Relaxed structures from a DFT study of the gas-phase oxidative addition PtCl2(CO)2 + H2O → PtH(OH)Cl2(CO)2

They can include metastable forms and fragments. Learned potentials proposed many of the starting structures.

A free molecule (2 C, 2 Cl, 2 H, 3 O and 1 Pt atoms, singlet), relaxed in ωB97X-D3(BJ):
10
pbc="F F F"
Pt -0.25 -0.139 -0.186
C 1.043 0.827 1.361
O 1.648 1.157 2.246
C -0.329 1.3 -1.493
O -0.401 2.102 -2.279
Cl -2.134 0.73 0.838
Cl 1.573 -1.103 -1.238
H -1.166 -0.961 -1.092
O -0.274 -1.61 1.105
H 0.291 -2.304 0.738
